First-principles data

| Crystal | Space group | System | Functional | Density of states within about 0.2 eV of the Fermi level [states/eV per atom] |
|---|---|---|---|---|
| Ba2TiMoS6 | P-3m1 | - | DFT (PBEsol) | 0.443 |
| SnMoSe2Te2 | - | free-standing 2D crystal | DFT (PBEsol) | 0.422 |
| Sb2GaP3 | Imm2 | with the lattice vectors of In2GaP3 | RPBE+D3 | 0.518 |
| Ge | - | sheet | PW91+SOC | 0.152 |